Simulation summary

SnGeSiN4 (Pm), -1% biaxial strain in the (100) plane; PBE; energy relative to the unstrained cell 2.005 meV/atom; mean in-plane stress, positive in tension -2.345 GPa
Sr-Ca-Mn-Bi compound SrCaMn2Bi4 (P4mm), under uniaxial strain of +2.4% in the [100] direction, other dimensions fixed; PBEsol (remark: not the ground state); spin polarisation near the Fermi level -20.02 %; largest spin moment on one atom 3.823 μB; energy relative to the unstrained cell 4.010 meV/atom; uniaxial stress, positive in tension 1.900 GPa
Ba3Mg2Hf3As10 (Amm2); PBE; density of states within about 0.4 eV of the Fermi level 0.330 states/eV per atom
scandium indium gallium oxide (Sc2InGaO6) (P-3m1), +2% (0001) biaxial strain, out-of-plane dimension fixed; PBEsol; energy relative to the unstrained cell 12.53 meV/atom; mean in-plane stress, positive in tension 8.262 GPa
TaMoCo6 (P4/mmm); PET-OMat-S (machine-learned potential) (remark: without LO-TO splitting); top optical phonon 269 cm-1
GeS, 2D sheet; PBEsol (remark: doubtful: it relaxed to a cell whose proportions differ from the given one's by over 8%); ionization energy 4.63 eV
Co-Cu compound CoCu (Cmmm), under 10 GPa; LDA; density of states within about 0.2 eV of the Fermi level 0.964 states/eV per atom; mean Fermi velocity 3.364 10⁵ m/s; spin polarisation near the Fermi level -67.12 %; largest spin moment on one atom 1.590 μB
magnesium zinc selenide (MgZn3Se4) (P3m1); HSE06@PBE; computed smallest direct gap 2.289 eV